{"compound": "AuSbSr", "space_group": "P6̄m2", "system": "-1.6% uniaxial strain parallel to [112̄0]", "method": "MACE-MPA-0 (machine-learned potential)", "remark": "without LO-TO splitting", "top zone-centre optical mode [1/cm]": 150}
{"compound": "BaSr2ZrAl2O9", "space_group": "P-3m1", "system": "+1% biaxial strain in the (0001) plane", "method": "GGA-PBEsol", "remark": "without LO-TO splitting", "top zone-centre optical mode [1/cm]": 753}